First-principles data

CoMgSb₆ (space group C2/m)
functional: r2SCAN+rVV10
formation energy: -0.1 eV atom⁻¹

WRu₂O₆ (space group P4₂/mnm)
functional: r2SCAN+U
formation energy: -1.6 eV atom⁻¹

magnesium thioaluminate (space group P4̄m2), spin-unpolarized
functional: r2SCAN+rVV10
formation energy: -1.4 eV atom⁻¹

manganese(II) oxide (space group P6₃/mmc)
functional: r2SCAN+U
formation energy: -1.9 eV atom⁻¹
expt.: MnO (cubic, Fm-3m): formation enthalpy = -385.1 kJ/mol (298 K)

Li2CoP4O12 (space group Pnma)
functional: HSE
formation energy: -2.3 eV atom⁻¹

Mn3Fe2Ge (space group P2/c)
functional: r²SCAN
formation energy: 0.0 eV atom⁻¹

BiS2 (space group P21/c)
functional: r2SCAN+rVV10
formation energy: -0.3 eV atom⁻¹

AlHf2O3 (space group Cmmm)
functional: r²SCAN
formation energy: -2.9 eV atom⁻¹

Cu₃V₅Nb₂ (space group P3̄m1)
functional: r²SCAN
formation energy: 0.0 eV atom⁻¹

Sn₃SbAs (space group P3̄m1)
functional: r2SCAN+rVV10
formation energy: 0.0 eV atom⁻¹

Ru₂BaO₅ (space group P6₃mc)
functional: r²SCAN
formation energy: -1.7 eV atom⁻¹

Hf2Si3Bi2 (space group Pmmn)
functional: r2SCAN+rVV10
formation energy: -0.3 eV atom⁻¹